Calculated properties

Formula & Space group & Functional & Remark & Magnetic moment [μB per atom] \\
\hline
CsK2Cd3As3 & P-62m & HSEsol & - & 0.00 \\
TaBeB4 & Cmmm, No. 65 & r²SCAN & - & 0.00 \\
RbBa3O3 & I4/mmm, No. 139 & r²SCAN & - & 0.00 \\
Ba2SrSnN & Imma, No. 74 & r2SCAN+rVV10 & the magnetic order is undecided & 0.17 \\
La2ZnSb4 & P-4m2, No. 115 & GGA-PBE & - & 0.00 \\
Pd3S4Cl2 & C2/m, No. 12 & r²SCAN & - & 0.00 \\
MgH(BH4) & P212121 & r²SCAN & - & 0.00 \\
MgMnCd2 & Fm-3m, No. 225 & r²SCAN & - & 0.99 \\
MnAg5O2 & R-3m, No. 166 & r²SCAN & - & 0.00 \\
SrCrSi2O6 & P4/m, No. 83 & r2SCAN+U & - & 0.00 \\
ScNb3O6 & P6322, No. 182 & GGA-PBE & - & 0.00 \\
MnNbBr6 & P312, No. 149 & r2SCAN+U+rVV10 & - & 0.00 \\
MgTi2Rh4Pd5 & P4/mmm, No. 123 & r²SCAN & - & 0.00 \\
Ta3Mn8Al5 & P4/mmm, No. 123 & r²SCAN & - & 1.31 \\
Rb8Mn4F19 & P4mm & r2SCAN+U & - & 0.23 \\
Ir2FeGa & P4/mmm, No. 123 & r²SCAN & - & 1.10 \\
Mn2FeTaO6 & R3, No. 146 & r²SCAN & - & 0.00 \\
Ba4Sr2Bi2O11 & I4/m, No. 87 & r²SCAN & - & 0.00 \\
Hg3(BO3)2 & R-3c & r2SCANh & - & 0.00 \\
Rb2La2TiS6 & P-31m, No. 162 & r2SCAN+rVV10 & - & 0.00 \\
MnSbSe2I & C2/m, No. 12 & GGA-PBE & - & 0.00 \\
Y2Pt3Si & Cmce, No. 64 & r²SCAN & - & 0.00 \\
La2Rh3Sn5 & Ibam, No. 72 & GGA-PBE & - & 0.00 \\
Cr4B11 & R3m, No. 160 & GGA-PBE & - & 0.00 \\